Relaxed structures from a DFT study of interstitial O near the interface of SiO2 on 4H-SiC(1-100)

They can include metastable forms and reference structures, such as a clean host or a free molecule. Learned potentials proposed many of the starting structures, and made any amorphous part.

A periodic cell (C80H4O70Si112), relaxed in r2SCAN:
266
Lattice="12.3112 0 0 0 10.0772 0 -0.1149 0.7693 25.09" pbc="T T T"
C 4.636 7.171 0.141
Si 4.543 5.26 0.169
C 1.516 7.167 0.239
H 3.061 10.017 0.177
Si 1.491 5.276 0.327
C 7.762 7.036 0.258
C 10.739 7.009 0.345
Si 7.692 5.138 0.372
Si 10.755 5.12 0.372
Si 6.116 2.67 1.148
Si 3.043 2.767 1.127
C 6.08 4.557 1.085
Si 3.082 7.747 1.125
Si 6.172 7.749 1.08
Si 0.003 2.636 1.172
C 0.002 4.523 1.19
C 9.211 4.514 1.241
C 3.051 4.661 1.192
Si 9.233 7.739 1.215
Si 12.292 7.743 1.16
C 3.066 9.615 1.2
C 6.188 9.633 1.17
C 9.216 9.631 1.197
C 12.257 9.621 1.198
Si 9.217 2.669 1.265
Si 1.521 0.178 2.046
Si 4.612 0.188 2.028
C 1.548 2.072 2.041
C 4.568 2.085 2.013
Si 7.684 0.17 2.1
Si 10.75 0.167 2.109
C 7.652 2.067 2.083
C 10.774 2.058 2.1
Si 6.115 5.203 2.905
C 3.073 7.126 2.918
C 6.159 7.101 2.877
C 12.295 7.09 2.933
Si -0.013 5.189 2.962
Si 3.061 5.237 2.954
Si 9.218 5.197 2.983
C 9.227 7.094 2.97
Si 1.531 2.695 3.825
Si 4.586 2.696 3.807
Si 7.668 2.693 3.843
C 4.595 4.586 3.824
C 7.657 4.582 3.828
Si 1.528 7.735 3.819
Si 4.615 7.741 3.795
Si 7.68 7.723 3.826
Si 10.767 7.722 3.847
C 1.518 9.622 3.826
C 4.612 9.629 3.811
Si 10.766 2.689 3.857
C 1.528 4.585 3.851
C 10.76 4.577 3.858
C 7.685 9.611 3.857
C 10.757 9.608 3.866
Si -0.011 0.173 4.731
Si 3.064 0.173 4.704
Si 6.14 0.176 4.715
Si 9.221 0.171 4.742
C -0.007 2.069 4.727
C 3.06 2.069 4.709
C 6.127 2.069 4.702
C 9.217 2.068 4.73
Si 1.521 5.217 5.625
Si 4.6 5.218 5.597
Si 7.671 5.216 5.606
Si 10.759 5.216 5.624
C 1.525 7.112 5.607
C 4.61 7.114 5.582
C 7.682 7.108 5.602
C 10.764 7.107 5.621
Si -0.018 2.699 6.497
Si 3.057 2.697 6.48
Si 6.137 2.696 6.47
Si 9.223 2.698 6.503
C -0.023 4.588 6.517
C 3.066 4.588 6.505
C 6.132 4.584 6.48
C 9.218 4.588 6.498
Si -0.015 7.735 6.509
Si 3.071 7.735 6.487
Si 6.146 7.738 6.481
Si 9.222 7.736 6.499
C -0.015 9.623 6.505
C 3.061 9.623 6.484
C 6.145 9.625 6.487
C 9.226 9.624 6.511
C 4.602 2.071 7.337
C 1.514 2.073 7.368
C 7.676 2.074 7.365
C 10.764 2.082 7.406
Si 1.522 10.256 7.379
Si 4.603 10.253 7.359
Si 7.684 10.258 7.378
Si 10.764 10.26 7.4
Si 6.135 5.22 8.246
Si -0.033 5.221 8.295
Si 3.068 5.218 8.289
Si 9.22 5.223 8.276
C -0.023 7.114 8.295
C 3.074 7.113 8.274
C 6.157 7.112 8.251
C 9.224 7.116 8.276
Si 1.503 2.695 9.136
Si 4.607 2.702 9.089
Si 7.675 2.705 9.133
C 7.667 4.592 9.112
Si 4.634 7.729 9.146
C 4.61 9.613 9.125
Si 10.764 2.711 9.194
C 1.506 4.584 9.157
C 4.621 4.59 9.177
C 10.739 4.602 9.221
Si 1.528 7.741 9.159
Si 7.687 7.745 9.157
Si 10.744 7.746 9.188
C 1.516 9.627 9.157
C 7.691 9.631 9.151
C 10.766 9.634 9.176
C 3.067 2.046 9.923
C 6.122 2.069 9.972
C 9.208 2.08 10.033
Si 3.076 10.226 10.009
Si 6.14 10.262 10.002
Si 9.227 10.273 10.049
C -0.001 2.095 10.111
Si -0.012 10.268 10.078
Si 1.502 5.234 10.919
Si 7.658 5.235 10.859
C 1.533 7.125 10.938
C 4.676 7.113 10.932
C 7.693 7.133 10.941
Si 4.661 5.22 10.989
Si 10.73 5.258 11.027
C 10.725 7.15 10.996
Si 3.052 2.702 11.62
Si 6.079 2.677 11.726
Si 9.22 2.689 11.806
C 3.049 4.589 11.751
C 9.131 4.566 11.793
Si 3.124 7.7 11.779
Si -0.018 7.763 11.812
Si 6.185 7.801 11.832
C 3.088 9.57 11.789
C 6.148 9.675 11.77
C 9.23 9.695 11.837
Si -0.002 2.755 11.926
C -0.026 4.648 11.918
C 6.216 4.551 11.871
Si 9.189 7.818 11.874
C -0.011 9.626 11.867
C 1.623 2.052 12.647
C 4.527 2.09 12.606
C 7.615 2.119 12.646
C 10.749 2.09 12.717
Si 1.574 10.226 12.661
Si 4.6 10.277 12.659
Si 7.66 10.33 12.679
Si 10.774 10.294 12.776
O 8.7 4.944 13.166
O 3.301 6.931 13.235
O 12.249 7.099 13.314
Si 7.155 4.452 13.543
Si 3.007 5.34 13.455
O 6.394 7.486 13.459
O 8.99 7.559 13.505
Si 0.103 5.497 13.596
H 10.685 2.472 13.745
O 7.313 2.836 13.9
O 2.13 2.512 13.955
Si 3.772 2.777 14.138
H 4.627 9.816 14.064
O 1.579 5.253 14.194
O 1.702 9.697 14.178
O 7.622 9.713 14.191
O 4.015 4.406 14.332
Si 7.668 8.083 14.327
O 10.837 9.822 14.341
O 11.397 5.02 14.746
O 6.638 5.127 14.886
O 4.198 2.106 15.519
Si 1.755 9.02 15.631
O 2.803 7.779 15.724
O 7.662 7.795 15.916
Si 11.2 9.429 15.872
O 0.241 8.529 15.96
Si 11.315 4.701 16.326
Si 6.089 5.197 16.404
O 10.96 3.132 16.505
O 5.062 6.455 16.484
O 9.962 8.707 16.576
O 2.269 10.178 16.651
O 11.53 0.653 16.75
Si 4.166 2.883 16.942
O 10.093 5.556 16.923
Si 3.959 7.563 16.851
O 5.457 3.828 16.993
O 2.926 3.91 17.107
O 0.415 4.968 17.116
Si 8.518 8.373 17.205
O 4.571 9.067 17.158
O 7.393 5.31 17.304
Si 11.678 2.05 17.472
O 0.91 2.466 17.708
Si 3.505 10.209 17.703
Si 1.494 3.974 17.837
Si 8.829 5.585 17.93
O 7.771 9.669 17.878
O 4.116 1.616 17.961
O 3.163 7.131 18.202
O 8.713 7.18 18.316
O 11.025 2.079 18.94
O 9.059 4.374 18.999
O 2.94 9.658 19.12
O 1.733 4.377 19.383
Si 7.965 10.277 19.399
Si 3.149 8.094 19.512
O 7.879 1.863 19.594
O 9.508 9.81 19.634
Si 8.571 3.294 20.139
O 4.627 7.979 20.124
O 1.917 7.635 20.415
O 11.538 8.144 20.449
O 6.872 9.49 20.356
Si 11.223 2.155 20.545
O 6.849 6.825 20.793
Si 10.543 9.395 20.802
Si 1.14 4.345 20.888
Si 6.001 8.211 20.916
O 9.832 2.819 21.046
O 0.146 3.074 21.025
O 11.434 0.646 21.105
O 7.691 4.283 21.106
O 0.305 5.729 21.107
Si 0.495 7.342 21.108
Si 7.626 5.775 21.751
O 2.384 4.14 21.945
O 9.514 9.04 21.991
O 9.036 6.494 22.183
O 5.522 8.335 22.457
O 0.603 7.891 22.61
Si 9.245 7.872 23.05
O 6.705 5.654 23.133
O 2.965 8.927 23.099
Si 2.71 4.489 23.495
Si 1.437 8.777 23.649
Si 4.515 8.893 23.582
O 0.807 10.297 23.698
O 5.004 10.458 23.731
O 4.045 5.413 23.759
O 10.522 0.835 23.908
O 7.677 0.886 23.878
O 1.421 5.39 23.923
O 7.911 8.186 23.948
O 7.774 5.123 24.011
O 10.557 8.036 24.001
H 10.631 5.446 24.055
Si 12.011 1.024 24.574
Si 6.194 1.092 24.563
Si 9.101 1.185 24.621
O 2.854 3.241 24.57
O -0.077 2.644 24.779
O 5.968 2.7 24.76
O 9.135 2.8 24.855

A periodic cell (C80H4O70Si112), relaxed in r2SCAN:
266
Lattice="12.3112 0 0 0 10.0772 0 -0.1149 0.7693 25.09" pbc="T T T"
H 3.036 10.021 0.143
Si 4.536 5.249 0.217
Si 7.631 5.192 0.186
C 4.603 7.138 0.169
C 7.769 7.093 0.192
C 1.488 7.183 0.242
Si 1.489 5.298 0.316
Si 10.762 5.155 0.352
C 10.747 7.046 0.378
Si 6.163 7.787 1.031
Si 3.023 2.788 1.124
C 6.098 4.641 1.114
C 9.163 4.558 1.127
Si 3.061 7.763 1.119
C 6.169 9.696 1.071
Si 0.001 2.655 1.16
Si 9.215 2.713 1.229
Si 6.158 2.791 1.246
C 0.001 4.542 1.176
C 3.034 4.671 1.203
Si 9.22 7.779 1.194
Si 12.287 7.769 1.186
C 3.056 9.637 1.174
C 12.247 9.646 1.189
C 9.204 9.674 1.164
Si 1.512 0.2 2.035
Si 4.611 0.222 1.974
C 1.541 2.091 2.042
C 4.582 2.121 1.968
Si 7.666 0.218 2.051
Si 10.735 0.201 2.09
C 7.675 2.115 2.106
C 10.764 2.095 2.082
Si 9.191 5.233 2.917
Si 6.125 5.273 2.904
C 9.213 7.13 2.946
C 12.293 7.114 2.945
C 3.061 7.154 2.915
C 6.158 7.165 2.853
Si 12.293 5.213 2.95
Si 3.052 5.265 2.956
Si 1.523 2.72 3.82
Si 4.589 2.732 3.792
Si 10.758 2.72 3.841
C 1.519 4.61 3.848
C 4.597 4.624 3.812
C 7.658 4.623 3.815
C 10.737 4.608 3.819
Si 10.755 7.748 3.836
Si 1.521 7.761 3.824
Si 4.609 7.782 3.777
Si 7.674 7.767 3.809
C 1.512 9.648 3.817
C 10.745 9.638 3.849
C 4.608 9.67 3.776
C 7.674 9.652 3.822
Si 7.68 2.733 3.855
Si -0.021 0.199 4.72
Si 3.061 0.203 4.686
Si 6.134 0.209 4.695
Si 9.21 0.202 4.726
C -0.016 2.097 4.717
C 3.061 2.099 4.692
C 6.126 2.103 4.691
C 9.22 2.1 4.733
Si 1.511 5.241 5.621
Si 4.594 5.247 5.589
Si 10.743 5.242 5.6
Si 7.67 5.25 5.595
C 1.517 7.136 5.608
C 4.604 7.146 5.567
C 7.674 7.142 5.588
C 10.751 7.133 5.61
Si -0.027 2.722 6.49
Si 3.053 2.722 6.471
Si 6.131 2.723 6.463
Si 9.22 2.723 6.504
C 3.058 4.612 6.498
C 6.127 4.612 6.469
C 9.212 4.613 6.49
C 12.274 4.612 6.503
Si -0.026 7.758 6.504
Si 3.064 7.759 6.481
Si 6.139 7.765 6.472
Si 9.213 7.762 6.492
C -0.025 9.646 6.496
C 3.056 9.649 6.471
C 9.216 9.649 6.499
C 6.137 9.652 6.472
C 4.595 2.094 7.33
C 1.506 2.095 7.359
C 7.67 2.097 7.358
C 10.758 2.104 7.405
Si 1.514 10.277 7.373
Si 4.595 10.276 7.353
Si 7.676 10.28 7.371
Si 10.755 10.282 7.396
Si 6.126 5.24 8.239
C 6.147 7.133 8.243
Si 3.057 5.237 8.286
Si 9.213 5.244 8.271
Si 12.265 5.24 8.288
C -0.035 7.133 8.29
C 3.065 7.133 8.27
C 9.214 7.137 8.27
Si 1.492 2.711 9.132
Si 4.597 2.718 9.086
Si 7.667 2.721 9.129
C 7.659 4.609 9.105
Si 4.625 7.746 9.144
C 4.6 9.63 9.122
C 7.683 9.648 9.145
Si 10.756 2.727 9.195
C 1.492 4.601 9.155
C 4.611 4.607 9.172
C 10.731 4.619 9.219
Si 1.516 7.756 9.156
Si 7.678 7.762 9.155
Si 10.733 7.762 9.188
C 1.505 9.643 9.155
C 10.758 9.651 9.177
C 3.056 2.059 9.918
C 6.113 2.083 9.966
C 9.199 2.092 10.029
Si 3.063 10.239 10.012
Si 6.131 10.276 9.999
C -0.011 2.11 10.115
Si -0.021 10.283 10.088
Si 9.218 10.286 10.052
Si 1.485 5.246 10.926
Si 7.649 5.246 10.854
C 1.52 7.137 10.936
C 4.666 7.124 10.931
C 7.682 7.144 10.94
Si 4.649 5.23 10.988
Si 10.72 5.269 11.028
C 10.713 7.162 10.999
Si 3.037 2.709 11.618
Si 6.068 2.685 11.721
Si 9.21 2.695 11.804
C 3.035 4.596 11.751
C 9.122 4.572 11.785
Si 3.112 7.706 11.779
Si -0.029 7.773 11.816
Si 6.174 7.81 11.836
C 3.074 9.578 11.798
C 6.139 9.684 11.767
C 9.22 9.703 11.843
Si -0.014 2.764 11.935
C 6.208 4.559 11.865
C -0.045 4.66 11.939
Si 9.176 7.827 11.882
C -0.02 9.636 11.886
C 4.516 2.097 12.597
C 7.604 2.122 12.64
C 1.612 2.057 12.653
C 10.736 2.095 12.726
Si 1.567 10.229 12.693
Si 4.592 10.284 12.658
Si 7.648 10.334 12.684
Si 10.76 10.298 12.8
O 8.697 4.95 13.159
O 3.286 6.93 13.232
O 12.24 7.114 13.319
Si 7.153 4.455 13.533
Si 2.99 5.34 13.46
O 6.381 7.496 13.464
O 8.972 7.567 13.514
Si 0.079 5.517 13.628
H 10.668 2.486 13.751
O 7.307 2.841 13.893
O 2.12 2.53 13.954
Si 3.764 2.776 14.133
H 4.626 9.824 14.061
O 1.563 5.255 14.204
O 1.71 9.723 14.226
O 7.606 9.719 14.198
O 4.004 4.404 14.334
Si 7.652 8.088 14.346
O 10.809 9.826 14.372
O 11.379 5.105 14.818
O 6.645 5.123 14.877
O 4.192 2.062 15.491
O 2.78 7.728 15.714
Si 1.742 8.983 15.66
O 7.64 7.796 15.938
O 0.218 8.493 15.949
Si 11.172 9.392 15.898
O 11.045 3.066 16.423
Si 11.331 4.661 16.375
Si 6.096 5.144 16.395
O 5.053 6.386 16.465
O 9.935 8.666 16.613
O 11.523 0.587 16.813
Si 3.959 7.505 16.818
O 2.258 10.07 16.762
Si 4.189 2.816 16.924
O 5.483 3.757 16.961
O 2.954 3.848 17.091
O 0.443 4.913 17.148
O 10.106 5.39 17.117
O 4.601 9 17.092
O 7.4 5.255 17.294
Si 8.491 8.319 17.259
Si 11.707 2.015 17.462
O 0.945 2.405 17.718
Si 3.569 10.123 17.729
Si 1.534 3.913 17.841
O 4.154 1.547 17.938
Si 8.781 5.491 18.044
O 7.737 9.582 17.999
O 3.184 7.082 18.185
O 8.682 7.108 18.357
O 11.031 2.146 18.917
O 8.853 4.318 19.186
O 3.176 9.558 19.2
O 1.818 4.319 19.377
Si 3.325 7.97 19.537
Si 7.995 10.141 19.539
O 9.58 9.752 19.615
O 7.87 1.725 19.832
O 4.843 7.707 20.03
O 11.706 8.124 20.309
Si 8.554 3.189 20.353
Si 11.295 2.131 20.518
O 2.105 7.559 20.493
O 7 9.234 20.523
Si 10.688 9.342 20.717
Si 1.211 4.318 20.875
O 0.212 3.053 21.011
Si 6.105 7.923 21.016
O 11.566 10.682 21
O 9.917 2.733 21.106
O 0.384 5.709 21.065
O 6.998 6.567 21.123
Si 0.611 7.317 21.064
O 7.814 4.109 21.505
O 2.441 4.136 21.95
O 9.706 8.958 21.933
Si 7.819 5.609 22.16
O 9.246 6.414 22.363
O 5.394 7.929 22.472
O 0.571 7.895 22.562
Si 9.377 7.889 23.064
O 2.925 8.836 23.093
Si 2.745 4.5 23.498
O 5.125 10.135 23.546
Si 4.468 8.665 23.55
Si 1.393 8.759 23.635
O 7.293 5.522 23.708
O 0.8 10.293 23.685
O 7.699 0.91 23.803
O 4.118 5.366 23.8
O 10.523 0.87 23.874
O 1.483 5.457 23.896
O 7.992 8.261 23.885
O 5.392 2.401 24.02
H 10.71 5.505 24.033
O 10.645 8.136 24.052
Si 6.157 0.968 24.364
Si 12.008 1.036 24.556
Si 9.099 1.222 24.582
O 2.784 3.26 24.58
O -0.077 2.657 24.77
O 9.149 2.837 24.822
O 6.448 3.073 24.787

A periodic cell (C80H4O70Si112), relaxed in r2SCAN:
266
Lattice="12.3112 0 0 0 10.0772 0 -0.1149 0.7693 25.09" pbc="T T T"
Si 7.616 5.155 0.189
Si 4.522 5.278 0.18
C 7.759 7.056 0.198
C 1.493 7.172 0.237
C 4.595 7.187 0.155
H 3.014 10.03 0.206
Si 10.762 5.14 0.344
Si 1.484 5.289 0.322
C 10.749 7.033 0.371
Si 6.16 7.778 1.024
Si 3.023 2.786 1.143
C 9.159 4.527 1.106
C 6.065 4.591 1.069
Si 3.053 7.764 1.138
C 6.167 9.676 1.082
C 9.215 9.652 1.105
Si 0.008 2.659 1.175
Si 6.049 2.72 1.165
Si 9.182 2.68 1.181
C -0.004 4.539 1.185
C 3.034 4.677 1.197
Si 9.217 7.752 1.179
Si 12.293 7.759 1.181
C 3.043 9.631 1.226
C 12.281 9.639 1.206
Si 4.592 0.211 2.029
Si 7.674 0.202 2.012
C 4.534 2.109 2.05
C 7.624 2.093 2.027
C 10.743 2.078 2.045
Si 1.516 0.196 2.081
Si 10.741 0.185 2.066
C 1.535 2.089 2.063
C 6.146 7.136 2.839
Si 6.106 5.234 2.877
Si 9.182 5.209 2.9
C 3.053 7.141 2.925
C 9.209 7.11 2.933
C 12.291 7.105 2.943
Si 12.287 5.205 2.953
Si 3.045 5.255 2.957
Si 1.516 2.713 3.835
Si 4.564 2.719 3.823
Si 7.649 2.71 3.806
Si 10.74 2.704 3.818
C 4.586 4.61 3.815
C 7.644 4.599 3.789
C 10.727 4.592 3.809
Si 1.515 7.75 3.833
Si 7.665 7.745 3.792
Si 10.748 7.734 3.826
Si 4.605 7.758 3.782
C 1.506 9.637 3.846
C 4.603 9.645 3.804
C 7.672 9.635 3.794
C 10.738 9.624 3.831
C 1.512 4.601 3.852
Si 3.054 0.19 4.711
Si 6.136 0.193 4.692
Si 9.201 0.186 4.707
Si 12.277 0.188 4.722
C 3.042 2.086 4.722
C 6.118 2.087 4.687
C 9.197 2.084 4.699
C 12.275 2.085 4.709
Si 1.505 5.231 5.624
Si 4.587 5.235 5.589
Si 7.659 5.232 5.576
Si 10.735 5.228 5.591
C 1.511 7.124 5.614
C 4.598 7.13 5.572
C 7.667 7.126 5.575
C 10.746 7.12 5.601
Si 3.04 2.711 6.486
Si 6.127 2.709 6.458
Si 9.205 2.71 6.482
Si 12.27 2.711 6.485
C 3.051 4.601 6.503
C 6.122 4.598 6.463
C 9.201 4.599 6.476
C 12.264 4.6 6.499
Si 3.059 7.746 6.487
Si 9.206 7.748 6.481
Si 12.277 7.746 6.503
Si 6.135 7.751 6.468
C 3.05 9.634 6.486
C 6.137 9.638 6.469
C 9.21 9.637 6.485
C 12.276 9.634 6.497
C 4.591 2.083 7.331
C 1.491 2.084 7.364
C 7.665 2.085 7.352
C 10.743 2.092 7.394
Si 1.504 10.266 7.377
Si 4.594 10.264 7.354
Si 7.673 10.268 7.365
Si 10.745 10.27 7.391
Si 6.122 5.229 8.234
C 6.144 7.122 8.24
Si 3.052 5.228 8.288
Si 9.206 5.232 8.26
Si 12.259 5.23 8.284
C 3.061 7.122 8.274
C 9.209 7.127 8.261
C 12.271 7.123 8.289
Si 1.483 2.702 9.134
Si 4.594 2.709 9.085
Si 7.663 2.712 9.123
C 7.655 4.599 9.098
Si 4.622 7.736 9.144
Si 7.675 7.753 9.15
C 4.598 9.62 9.122
C 7.68 9.638 9.141
Si 10.747 2.717 9.187
C 1.486 4.592 9.155
C 4.608 4.598 9.17
C 10.724 4.609 9.211
Si 1.511 7.747 9.157
Si 10.728 7.752 9.183
C 1.5 9.633 9.157
C 10.753 9.642 9.174
C 3.051 2.052 9.918
C 6.11 2.074 9.963
C 9.194 2.083 10.025
Si 3.06 10.231 10.011
Si 6.13 10.268 9.996
Si 9.215 10.277 10.049
C -0.019 2.102 10.113
Si -0.026 10.274 10.087
Si 7.646 5.239 10.847
Si 1.481 5.239 10.924
C 1.516 7.13 10.937
C 4.663 7.117 10.932
C 7.68 7.137 10.936
Si 4.647 5.223 10.986
Si 10.716 5.261 11.022
C 10.71 7.154 10.994
Si 3.034 2.702 11.619
Si 6.066 2.679 11.718
Si 9.207 2.689 11.799
C 3.032 4.591 11.751
C 9.119 4.565 11.778
Si 3.109 7.701 11.78
Si -0.033 7.767 11.814
Si 6.173 7.805 11.834
C 3.074 9.572 11.796
C 6.138 9.678 11.764
C 9.22 9.697 11.84
Si -0.018 2.756 11.934
C 6.206 4.553 11.86
C -0.048 4.652 11.933
Si 9.174 7.82 11.878
C -0.021 9.629 11.887
C 4.514 2.092 12.598
C 7.602 2.119 12.636
C 1.61 2.049 12.657
C 10.731 2.09 12.723
Si 1.568 10.22 12.697
Si 4.591 10.278 12.657
Si 7.647 10.331 12.678
Si 10.76 10.294 12.798
O 8.695 4.947 13.151
O 3.279 6.931 13.238
O 12.233 7.108 13.317
Si 7.151 4.451 13.526
Si 2.987 5.339 13.459
O 6.382 7.496 13.462
O 8.972 7.564 13.511
Si 0.075 5.51 13.622
H 10.659 2.482 13.747
O 7.307 2.838 13.89
O 2.12 2.524 13.958
Si 3.764 2.776 14.134
H 4.627 9.819 14.06
O 1.559 5.251 14.2
O 1.731 9.704 14.225
O 7.608 9.721 14.193
O 4.001 4.405 14.332
Si 7.653 8.09 14.341
O 10.822 9.827 14.369
O 11.377 5.092 14.81
O 6.639 5.127 14.866
O 4.201 2.081 15.499
Si 1.762 8.995 15.677
O 2.791 7.734 15.775
O 7.646 7.812 15.934
Si 11.184 9.411 15.9
O 0.234 8.521 15.969
Si 11.334 4.689 16.378
Si 6.114 5.164 16.391
O 11.013 3.103 16.467
O 5.085 6.416 16.468
O 9.952 8.669 16.604
O 11.507 0.619 16.807
O 2.281 10.102 16.756
Si 4.199 2.842 16.93
Si 3.997 7.529 16.857
O 5.489 3.787 16.968
O 2.958 3.865 17.104
O 0.454 4.934 17.136
O 10.133 5.47 17.104
O 4.627 9.034 17.11
Si 8.5 8.354 17.244
O 7.434 5.265 17.267
Si 11.693 2.037 17.479
O 0.936 2.424 17.71
Si 3.584 10.153 17.735
Si 1.531 3.928 17.842
O 4.17 1.576 17.948
Si 8.803 5.54 18.027
O 7.773 9.648 17.953
O 3.295 7.1 18.259
O 8.665 7.15 18.354
O 11.035 2.15 18.942
O 8.9 4.374 19.166
O 3.177 9.597 19.204
O 1.795 4.331 19.382
Si 8.02 10.22 19.49
Si 3.332 8.023 19.595
O 9.593 9.807 19.608
O 7.888 1.8 19.764
O 4.79 7.808 20.247
Si 8.552 3.252 20.324
O 11.702 8.156 20.281
Si 11.271 2.155 20.547
O 2.066 7.597 20.477
O 7.021 9.328 20.458
Si 10.68 9.361 20.715
Si 1.193 4.336 20.882
O 0.193 3.074 21.035
O 11.534 10.707 21.045
O 9.896 2.791 21.112
O 0.373 5.733 21.071
Si 0.585 7.343 21.056
Si 6.117 8.118 21.113
O 6.912 6.709 21.3
O 7.753 4.187 21.424
O 9.707 8.894 21.903
O 2.427 4.142 21.952
Si 7.778 5.637 22.176
O 9.236 6.378 22.369
O 0.531 7.928 22.556
O 5.563 8.507 22.581
O 2.924 8.739 23.027
Si 9.373 7.858 23.058
O 7.061 1.41 23.348
O 8.282 10.73 23.291
Si 2.735 4.507 23.498
Si 1.413 8.736 23.625
Si 4.413 8.91 23.618
O 7.285 5.439 23.725
O 0.95 10.311 23.72
O 4.088 5.417 23.761
O 4.62 10.528 23.837
O 10.722 0.88 23.879
O 1.455 5.433 23.907
O 7.985 8.181 23.889
H 10.729 5.491 24.026
O 10.633 8.136 24.049
Si 5.885 1.211 24.502
Si 9.271 1.181 24.506
Si 12.164 1.052 24.59
O 2.837 3.268 24.586
O 0.018 2.678 24.786
O 5.696 2.804 24.782
O 9.066 2.776 24.769
